Calculations on La₆S₂Se₃Sn (C2/m) with r2SCAN+rVV10 yield an imaginary part of the interband dielectric function at 3 eV of 4.4 and an imaginary part of the interband dielectric function at 5 eV of 6.9.

Calculations on C10H10Br2Cl4CuN2 (P-1) with r2SCAN+rVV10 yield a local magnetic moment on Cu of 0.57 μ_B.

With r2SCAN, we obtain for AuNi (P4/nmm) a Bader partial charge averaged over Ni sites of 0.19 e and a Bader partial charge averaged over Au sites of -0.19 e.

Calculations on Br₅La₂ (P2₁/m) with r2SCAN+rVV10 yield a modulus of elasticity in shear of 15.6 GPa, a modulus of elasticity of 39.7 GPa, a lateral contraction ratio ν of 0.27, a crystallographic density D_x of 5.02 g cm⁻³, a bulk modulus B of 28.3 GPa and a universal anisotropy factor A_U of 0.50.

Calculations on CaGaGe (P6₃/mmc) with r2SCAN yield a closest Ga–Ge contact distance of 2.52 Å, a closest Ca–Ga contact distance of 2.96 Å and a closest Ca–Ge contact distance of 3.10 Å.

Calculations on ZrMnNi4 (F-43m) with r2SCAN yield a Bader volume averaged over Zr sites of 13.0 Å³, a Bader volume averaged over Mn sites of 12.5 Å³ and a Bader volume averaged over Ni sites of 12.8 Å³.

With r2SCAN, we obtain for CeIrSi₂Tc (I-4m2) a Ce-projected spin moment magnitude from a calculation with spin-orbit coupling of 0.81 μ_B and a spin contribution to the total magnetic moment with SOC of 1.05 μB per formula unit.

Calculations on Au₆MnPd₃ (P-1) with r2SCAN yield a total magnetic moment per atom of 0.00 Bohr magnetons per atom.